Simulation summary

InGa2BAs4(11-20) (space group R3m, no. 160), t_film = 7.8 Å by DFT-r2SCAN -> electron affinity χ 4.01 eV
ordered YSc4Al0.5Ga0.5N6 (space group Cm, no. 8) by DFT-HSE06 -> atomic volume 11.4 Å^3/atom
TiNi2CuAl2 (space group Amm2), (010) surface, 4.2 Å film by r2SCAN+rVV10 -> workfunction 4.71 eV
Te3Se4 (space group C2/m, no. 12) by rVV10 -> density of states within about 0.4 eV of the Fermi energy 0.269 states/eV per atom
ZrAuAl2 (space group Cmcm), (001) surface, 13.4 Å film by HISS -> density of states within about 0.2 eV of the Fermi energy 0.543 states/eV per atom
Al5N3As2 (space group C2) by DFT-HSE06 -> calculated band-gap energy 1.68 eV
MgIn2GeN4 (space group I-42m), Cu substituting for Mg, 1 in 5 by DFT-HSE06 (remark: doubtful: it includes the strain energy of another functional's geometry) -> substitution energy E_sub 3.37 eV
CaTiN2 (space group Pmmn), (100) surface, 5.4 Å film by HISS -> calculated band-gap energy 2.86 eV
AgCoF4(010) (space group Cmmm, no. 65), t_film = 10.9 Å by DFT-HSE06 (remark: not the ground state) -> ionisation energy 8.50 eV
CoNiCu6 (space group R3m) by DFT-r2SCAN -> net spin moment 0.31 μB/atom
ordered YSi1.5Ge1.5 (space group C2/m, no. 12) by DFT-r2SCAN -> θ_D from elastic constants 422.7 K
Zr2VSe6 (space group R-3, no. 148), free-standing 2D crystal, 1-layer slab by r2SCAN+D3(BJ) -> E_f -1.18 eV atom⁻¹